formula & symmetry & theory & result \\
\hline
ThPt4Ge12 & Im-3 & PBEsol, quasi-harmonic to first order & average αL (PBEsol, 300–1000 K) 10.1 ppm/°C; average linear thermal expansion coefficient at room temperature (PBEsol) 9.7 ppm/°C; Grüneisen γ (PBEsol, 300 K) 1.68; PBEsol thermal pressure coefficient at room temperature 3.58 MPa/K \\
YbCdGe & P-62m & PBEsol, quasi-harmonic to first order & average αL (PBEsol, 300–1000 K) 18.1 ppm/°C; average linear thermal expansion coefficient at room temperature (PBEsol) 17.5 ppm/°C; Grüneisen γ (PBEsol, 300 K) 1.72 \\
Tb4Sb3 & I-43d & PBEsol, quasi-harmonic to first order & average αL (PBEsol, 300–1000 K) 12.3 ppm/°C; average linear thermal expansion coefficient at room temperature (PBEsol) 11.8 ppm/°C; Grüneisen γ (PBEsol, 300 K) 1.65; PBEsol thermal pressure coefficient at room temperature 2.55 MPa/K \\
TbPO4 & I41/amd & PBEsol, quasi-harmonic to first order & average αL (PBEsol, 300–1000 K) 5.4 ppm/°C; average linear thermal expansion coefficient at room temperature (PBEsol) 4.3 ppm/°C; Grüneisen γ (PBEsol, 300 K) 0.79; a-axis thermal expansion coefficient at room temperature (PBEsol) 3.7 ppm/°C; PBEsol linear thermal expansion coefficient along the b axis at room temperature 3.7 ppm/°C; CTE ∥ c at room temperature (PBEsol) 5.4 ppm/°C \\